NbVO5 (Cm), under biaxial strain of -0.8% in the (001) plane by GGA-PBEsol → static dielectric constant 30
RbO3Cl (R3m), on the lattice of RbO3Br by GGA-PBE → static dielectric constant 7
ScAl3O6 (R-3) by GGA-PBEsol → static dielectric constant 12
beta-silicon nitride, at 5 gigapascals by GGA-PBEsol → static dielectric constant 8; vs measured: Si3N4 (P63/m) at ambient pressure: static permittivity 7.9 (ceramic, hot-pressed, at 10 GHz)
ordered AlAs0.75Sb0.25 (Pmm2) by GGA-PBE (remark: doubtful) → static dielectric constant 12
cubic LAO by GGA-PBE → static dielectric constant 41; vs measured: LaAlO3 (phase not stated): static permittivity 23.4 (ceramic, at 10 GHz)
InAlN2 (R-3m), on the lattice of ScAlN2 by GGA-PBE → static dielectric constant 23
perovskite cesium cadmium fluoride by GGA-PBEsol → static dielectric constant 10